Computed values

h-ScN (P63/mmc) | r²SCAN | m$_e$*: 0.38 mₑ
AlGaAs2 (P3m1), 3 + 3 superlattice | PBEsol | m$_e$*: 0.09 mₑ
A-type yttria | PBE | m$_e$*: 0.77 mₑ
rock-salt CsBr (Fm-3m) | PBEsol | m$_e$*: 0.37 mₑ
CsSnClIBr (P4/mmm), superlattice period 1 + 1 | PBE | m$_e$*: 0.11 mₑ
wurtzite magnesium selenide (P6$_3$mc) | PBEsol | m$_e$*: 0.19 mₑ
NaLiTaNbO6 (R3), 1 + 1 superlattice | LDA (remark: doubtful: the result may have an error that comes from the set-up or the analysis) | m$_e$*: 1.23 mₑ
2H-copper gallium oxide | LDA+U | m$_e$*: 0.42 mₑ
SrCaH$_4$ (P4/mmm), superlattice period 1 + 1 | PBE+D3(BJ) (remark: doubtful: the gap is so narrow that the bands may be inverted) | m$_e$*: 0.53 mₑ
Zn$_2$SeS (P3m1), superlattice period 4 + 4 | r²SCAN | m$_e$*: 0.16 mₑ
In2GaAlP4 (Pmm2) | GLLB-SC (remark: doubtful) | m$_e$*: 0.35 mₑ
HfSnGeSiO$_8$ (P2), superlattice period 2 + 2 | PBEsol | m$_e$*: 0.39 mₑ
cubic MgRbF$_3$ | PBEsol | m$_e$*: 0.46 mₑ
MgGeAsP (P$\bar{4}$), superlattice period 2 + 2 | r²SCAN | m$_e$*: 0.66 mₑ
cesium thallium trichloride (CsTlCl$_3$) (Fm$\bar{3}$m) | SCAN | m$_e$*: 0.30 mₑ
HfSnCl8 (P2), 1 + 1 superlattice | PBE+D3(BJ) (remark: doubtful) | m$_e$*: 3.05 mₑ
SnGeSeS (Pm), superlattice period 2 + 2 | rev-vdW-DF2 (remark: doubtful) | m$_e$*: 0.27 mₑ
WTeO$_6$ (R32), superlattice period 2 + 2 | r²SCAN | m$_e$*: 0.51 mₑ
Pb$_2$Sn$_2$S$_2$TeSe (Pm), superlattice period 1 + 1 | PBE (remark: doubtful: the gap is so narrow that the bands may be inverted) | m$_e$*: 0.29 mₑ
Al$_2$AsP (P$\bar{4}$m2) | PBE+D3 (remark: doubtful) | m$_e$*: 0.33 mₑ
MgZnSn$_2$Se$_4$ (Pm), superlattice period 1 + 1 | PBEsol | m$_e$*: 0.28 mₑ
Sc$_2$AlGaN$_4$ (Cm), superlattice period 1 + 1 | PBE | m$_e$*: 0.40 mₑ
Al3P2As (Cm) | PBEsol+D3 (remark: doubtful) | m$_e$*: 0.32 mₑ
In$_2$GaAlAs$_2$P$_2$ (Pmm2), superlattice period 3 + 3 | LDA | m$_e$*: 0.07 mₑ
LaScTaNbO8 (I-4), 1 + 1 superlattice | PBEsol | m$_e$*: 3.10 mₑ
Hf$_2$SiGeO$_8$ (Cmmm), superlattice period 2 + 2 | PBEsol | m$_e$*: 0.42 mₑ
niobium mononitride (NbN) (I4$_1$md) | LDA (remark: doubtful: the gap is so narrow that the bands may be inverted) | m$_e$*: 0.47 mₑ
tetragonal barium peroxide | PBEsol | m$_e$*: 0.56 mₑ
Sn4SSeTe2 (Pm) | LDA (remark: doubtful) | m$_e$*: 0.23 mₑ
SbAsFeGaO6 (R3), 1 + 1 superlattice | PBE (remark: not the ground state; doubtful) | m$_e$*: 1.60 mₑ
Cd$_2$MgZnSeTe$_3$ (Pm), superlattice period 1 + 1 | GLLB-SC | m$_e$*: 0.12 mₑ
Ba$_2$Sr$_2$TeSe$_3$ (P4/mmm), superlattice period 1 + 1 | PBE+D3 | m$_e$*: 0.39 mₑ